Simulation summary

| Formula | Space group | Functional | K0 [GPa] |
|---|---|---|---|
| Mg2AsI | R3m | DFT-PBEsol | 24 |
| WHfN2 | P-6m2 | DFT (LDA) | 347 |
| In2GaAlO6 | R3 | MACE-MPA-0 (machine-learned potential) | 168 |
| BiTaK2O6 | P4/mmm | MACE-MPA-0 (machine-learned potential) | 111 |